First-principles data

r²SCAN gives BaBeH4 (P42/nmc) a field gradient Vzz (Ba) of -3.24 ×10²¹ V/m², a field gradient's asymmetry (Ba) of 0.00, a quadrupole coupling size (Ba) of 18.5 MHz, a highest NQR line (Ba) of 9.24 MHz, a field gradient Vzz (Be) of -0.025 ×10²¹ V/m² and a field gradient's asymmetry (Be) of 0.00. r²SCAN gives AlGaCuTa (#47) a field gradient Vzz (Ta) of 5.53 ×10²¹ V/m², a field gradient's asymmetry (Ta) of 0.62, a quadrupole coupling size (Ta) of 424 MHz, a highest NQR line (Ta) of 87.1 MHz, a field gradient Vzz (Cu) of 4.29 ×10²¹ V/m² and a field gradient's asymmetry (Cu) of 0.33. r2SCAN+U gives Ba3MgNp2O9 (C2) a field gradient Vzz (Mg) of -0.092 ×10²¹ V/m², a field gradient's asymmetry (Mg) of 0.50, a quadrupole coupling size (Mg) of 0.442 MHz and a highest NQR line (Mg) of 0.127 MHz. r2SCAN+rVV10 gives HgK2Po2 (#72) a field gradient Vzz (K) of 0.91 ×10²¹ V/m², a field gradient's asymmetry (K) of 0.57, a quadrupole coupling size (K) of 1.32 MHz, a highest NQR line (K) of 0.696 MHz, a field gradient Vzz (Po) of -74.3 ×10²¹ V/m² and a field gradient's asymmetry (Po) of 0.01. r²SCAN predicts that Ga2RuNiY (#119) has a field gradient Vzz (Ru) of 1.29 ×10²¹ V/m², a field gradient's asymmetry (Ru) of 0.00, a quadrupole coupling size (Ru) of 14.3 MHz, a highest NQR line (Ru) of 4.29 MHz, a field gradient Vzz (Ga) of -5.00 ×10²¹ V/m² and a field gradient's asymmetry (Ga) of 0.45. r²SCAN predicts that ScHfFeCu (P4mm) has a field gradient Vzz (Sc) of -0.73 ×10²¹ V/m², a field gradient's asymmetry (Sc) of 0.00, a quadrupole coupling size (Sc) of 3.86 MHz, a highest NQR line (Sc) of 0.828 MHz, a field gradient Vzz (Hf) of 8.96 ×10²¹ V/m² and a field gradient's asymmetry (Hf) of 0.00. r2SCAN+rVV10 gives RePCl9 (#2) a field gradient Vzz (Re) of -16.4 ×10²¹ V/m², a field gradient's asymmetry (Re) of 0.13, a quadrupole coupling size (Re) of 768 MHz, a highest NQR line (Re) of 230 MHz, a field gradient Vzz (P) of -0.48 ×10²¹ V/m² and a field gradient's asymmetry (P) of 0.52. r2SCAN+rVV10 gives C10H8Br2Cl2CuN2 (#14) a field gradient Vzz (N) of -5.47 ×10²¹ V/m², a field gradient's asymmetry (N) of 0.16, a quadrupole coupling size (N) of 2.71 MHz, a highest NQR line (N) of 2.13 MHz, a field gradient Vzz (Cu) of -4.04 ×10²¹ V/m² and a field gradient's asymmetry (Cu) of 0.22. r²SCAN predicts that AgCaSr (#62) has a field gradient Vzz (Sr) of 2.25 ×10²¹ V/m², a field gradient's asymmetry (Sr) of 0.01, a quadrupole coupling size (Sr) of 16.6 MHz, a highest NQR line (Sr) of 2.77 MHz, a field gradient Vzz (Ca) of 0.76 ×10²¹ V/m² and a field gradient's asymmetry (Ca) of 0.43. r²SCAN gives LaSrON (#160) a field gradient Vzz (Sr) of -1.48 ×10²¹ V/m², a field gradient's asymmetry (Sr) of 0.00, a quadrupole coupling size (Sr) of 10.9 MHz, a highest NQR line (Sr) of 1.82 MHz, a field gradient Vzz (La) of 8.23 ×10²¹ V/m² and a field gradient's asymmetry (La) of 0.00. r²SCAN predicts that AgNi3O (#221) has a field gradient Vzz (O) of 0.16 ×10²¹ V/m², a field gradient's asymmetry (O) of 0.00, a quadrupole coupling size (O) of 0.101 MHz and a highest NQR line (O) of 0.030 MHz. r2SCAN+rVV10 gives SnCd3Br8 (#166) a field gradient Vzz (Cd) of -1.63 ×10²¹ V/m², a field gradient's asymmetry (Cd) of 0.91, a field gradient Vzz (Sn) of 2.14 ×10²¹ V/m² and a field gradient's asymmetry (Sn) of 0.00. r²SCAN predicts that RaNbO3 (Pm-3m) has a field gradient Vzz (Ra) of 0.00 ×10²¹ V/m², a field gradient Vzz (Nb) of 0.00 ×10²¹ V/m², a field gradient Vzz (O) of 1.63 ×10²¹ V/m², a field gradient's asymmetry (O) of 0.00, a quadrupole coupling size (O) of 1.01 MHz and a highest NQR line (O) of 0.302 MHz. r2SCAN+rVV10 gives C16H15N3OS (#2) a field gradient Vzz (O) of 17.9 ×10²¹ V/m², a field gradient's asymmetry (O) of 0.79, a quadrupole coupling size (O) of 11.1 MHz, a highest NQR line (O) of 3.04 MHz, a field gradient Vzz (S) of 22.2 ×10²¹ V/m² and a field gradient's asymmetry (S) of 0.40. r2SCAN+rVV10 gives C13H12BrCl2NO5 (#2) a field gradient Vzz (N) of -6.83 ×10²¹ V/m², a field gradient's asymmetry (N) of 0.03, a quadrupole coupling size (N) of 3.38 MHz, a highest NQR line (N) of 2.56 MHz, a field gradient Vzz (Br) of 81.6 ×10²¹ V/m² and a field gradient's asymmetry (Br) of 0.11. r2SCAN+rVV10 gives ClF6B (#14) a field gradient Vzz (B) of -0.62 ×10²¹ V/m², a field gradient's asymmetry (B) of 0.77, a quadrupole coupling size (B) of 0.613 MHz, a highest NQR line (B) of 0.335 MHz, a field gradient Vzz (Cl) of -76.5 ×10²¹ V/m² and a field gradient's asymmetry (Cl) of 0.23. r²SCAN predicts that La2Ga2Al (P4/mbm) has a field gradient Vzz (La) of 5.83 ×10²¹ V/m², a field gradient's asymmetry (La) of 0.57, a quadrupole coupling size (La) of 29.0 MHz, a highest NQR line (La) of 6.00 MHz, a field gradient Vzz (Ga) of -7.00 ×10²¹ V/m² and a field gradient's asymmetry (Ga) of 0.67. r2SCAN+U predicts that FrUCl6 (R-3m) has a field gradient Vzz (Fr) of -1.12 ×10²¹ V/m², a field gradient's asymmetry (Fr) of 0.00, a field gradient Vzz (Cl) of 5.67 ×10²¹ V/m², a field gradient's asymmetry (Cl) of 0.31, a quadrupole coupling size (Cl) of 11.2 MHz and a highest NQR line (Cl) of 5.69 MHz. r²SCAN gives ordered Mg0.5Zn0.5Al (#119) a field gradient Vzz (Mg) of -0.08 ×10²¹ V/m², a field gradient's asymmetry (Mg) of 0.00, a quadrupole coupling size (Mg) of 0.403 MHz, a highest NQR line (Mg) of 0.121 MHz, a field gradient Vzz (Zn) of 0.44 ×10²¹ V/m² and a field gradient's asymmetry (Zn) of 0.00. r2SCAN+rVV10 predicts that BiCuIn4Se8 (R3m) has a field gradient Vzz (Bi) of -4.39 ×10²¹ V/m², a field gradient's asymmetry (Bi) of 0.00, a quadrupole coupling size (Bi) of 44.8 MHz, a highest NQR line (Bi) of 7.47 MHz, a field gradient Vzz (Cu) of -0.98 ×10²¹ V/m² and a field gradient's asymmetry (Cu) of 0.00. r²SCAN predicts that Ra2N2H (C2/c) has a field gradient Vzz (Ra) of -9.39 ×10²¹ V/m², a field gradient's asymmetry (Ra) of 0.40, a field gradient Vzz (N) of -4.22 ×10²¹ V/m², a field gradient's asymmetry (N) of 0.45, a quadrupole coupling size (N) of 2.08 MHz and a highest NQR line (N) of 1.80 MHz. r2SCAN+rVV10 predicts that IrNiSr2Ge2 (#72) has a field gradient Vzz (Sr) of -3.98 ×10²¹ V/m², a field gradient's asymmetry (Sr) of 0.21, a quadrupole coupling size (Sr) of 29.3 MHz, a highest NQR line (Sr) of 4.87 MHz, a field gradient Vzz (Ni) of -2.08 ×10²¹ V/m² and a field gradient's asymmetry (Ni) of 0.29. r2SCAN+U gives CaCdCoF6 (P-31c) a field gradient Vzz (Co) of 9.58 ×10²¹ V/m², a field gradient's asymmetry (Co) of 0.00, a quadrupole coupling size (Co) of 97.3 MHz, a highest NQR line (Co) of 20.9 MHz, a field gradient Vzz (F) of 7.01 ×10²¹ V/m² and a field gradient's asymmetry (F) of 0.60. r²SCAN predicts that Sc2Ni2Rh4B (I4/mmm) has a field gradient Vzz (Sc) of -0.75 ×10²¹ V/m², a field gradient's asymmetry (Sc) of 0.00, a quadrupole coupling size (Sc) of 4.01 MHz, a highest NQR line (Sc) of 0.860 MHz, a field gradient Vzz (Ni) of 0.58 ×10²¹ V/m² and a field gradient's asymmetry (Ni) of 0.00.